Computed values

| Formula | Space group | Case | Functional | Remark | Result |
|---|---|---|---|---|---|
| Ga2BAs2Sb (100) | No. 44 | 7.8 Å film | HSE06 hybrid DFT | - | γ_surf 0.7 J m-2 |
| Ni3Au2In2 | R-3m | (0001) surface, 20.0 Å film | r2SCAN+rVV10 | - | DOS within ~0.2 eV of EF 0.519 states/eV per atom |
| TiPd3Zn2 | P4/mmm | (101) surface, 11.0 Å film | PET-OMat-S (machine-learned potential) | - | γ_surf 1.5 J m-2 |
| Y3Cu4Si3Ge | No. 44 | - | r2SCAN meta-GGA | - | enthalpy of formation -0.7 eV/atom |
| NbNi3 | R-3m | (0001) surface, 19.2 Å film | EV93 | - | DOS within ~0.2 eV of EF 0.541 states/eV per atom |
| Ti3Pd5 | No. 123 | substitutional cadmium impurity at the palladium site (next to 5 Pd and 5 Ti), 20% Cd | r2SCAN+SOC | - | DOS within ~0.4 eV of EF 0.829 states/eV per atom |
| Sc8Ta | No. 139 | neutral scandium vacancy (next to 11 Sc and 1 Ta), 27-atom cell | HSE12s | - | DOS within ~0.4 eV of EF 1.045 states/eV per atom |
| AgInSe2 (silver indium selenide) | No. 166 | substitutional lead impurity at the indium site, 1 in 7 | MACE-MPA-0 (machine-learned potential) | - | energy of substitution 0.3 eV |
| Pd3Pt2Ag3 | No. 38 | - | HSE06 hybrid DFT | - | calculated VBM–CBM gap 0.0 eV |
| Ru2Co3Ni2 | No. 160 | - | BEEF-vdW | - | total magnetic moment per atom 0.8 μB/atom |
| La5InAl4 | No. 123 | neutral aluminum vacancy (site 2 of 2), 40-atom cell | r2SCAN meta-GGA | - | mean radial displacement of the defect's first coordination shell (positive outward) -0.086 Å; greatest distance moved by any host atom 0.228 Å |
| Y2ZnGa3 | P3m1 | neutral Y vacancy (site 1 of 2), 24-atom cell, from the pure elements | PET-OMat-S (machine-learned potential) | - | formation energy E_f 2.2 eV |
| MgScRhZn | No. 216 | - | MACE-MPA-0 (machine-learned potential) | - | polycrystalline shear modulus in the Voigt-Reuss-Hill approximation 30.28 GPa; aggregate Young's modulus Y (VRH) 81.11 GPa; c11 104.5 GPa; c12 73.99 GPa; c44 47.73 GPa; isotropic Poisson ratio (VRH) 0.339 |
| MgRu2Al3 | No. 123 | substitutional lead impurity at the magnesium site, 1 in 9 | SG4 | - | DOS within ~0.4 eV of EF 0.280 states/eV per atom |
| TiGeSe4 | No. 88 | - | HSE06 hybrid DFT | - | calculated VBM–CBM gap 0.0 eV |
| Zr3SSe5 | P31m | sheet, 1 layer | r2SCAN+D3(BJ) | - | calculated VBM–CBM gap 0.9 eV |
| ScInN2 | No. 47 | neutral indium vacancy (site 1 of 2), 24-atom cell, from the pure elements | HSE06 hybrid DFT | doubtful: it includes the strain energy of another functional's geometry | formation energy E_f 5.7 eV |
| Pt5Zn4Ga (101) | No. 123 | 8.4 Å film | r2SCAN meta-GGA | doubtful: the cells may differ in a second way, such as a distortion that only some of them made, so their differences needn't come from the stated change | WF 4.9 eV |
| Sn3ZnO4 | No. 38 | - | DFT-LDA | - | conduction-band effective mass 0.58 m₀ |
| Cu2Ge (001) | No. 129 | 11.9 Å film | DFT (PBEsol) | - | WF 4.7 eV |
| Mg4RhPd2Ag | No. 166 | neutral silver vacancy, 32-atom cell | revTPSS | - | DOS within ~0.4 eV of EF 0.405 states/eV per atom |
| TiGa2 (001) | No. 141 | 6.0 Å film | vdW-DF-cx | - | WF 4.0 eV |
| Bi2Sb4S2Te7 | No. 156 | neutral tellurium vacancy (site 3 of 7), 45-atom cell | r2SCAN+D3(BJ) | - | mean radial displacement of the defect's first coordination shell (positive outward) -0.185 Å; greatest distance moved by any host atom 0.344 Å |
| BaCu4As2 | R-3m | neutral As vacancy, 28-atom cell | DFT (PBEsol) | - | DOS within ~0.4 eV of EF 0.333 states/eV per atom |